Computed values

- 4H-silicon carbide, silicon vacancies, 4H polytype, quasicubic silicon site, +2 charge state: HSE06 (remark: rough, as its electronic state depends on the k-points; a lower structure may have been missed; this charge state may not be the stable one) distance from the vacant site to C (the 3 nearest C) 2.11 Å, distance from the vacant site to C (the 4th nearest C) 2.17 Å